B3LYP-D4/C-PCM run on intermediate IM2 in the attack of HCl on TiF₃-OTi(OH)₃ (a molecular model of TiO₂) leading to Ti–O cleavage in water, 3 further explicit waters, etchant at 1 mol/L, its parts already together, a path on which the metal first binds the new group; at this point: with the bond whole and a new group other than water on the metal finished: Ti–O_LG distance (LG: leaving group) = 2.109 angstrom, Ti–Cl bond distance (new bond) = 2.364 angstrom, entering group–reaction centre–leaving group bond angle = 88 °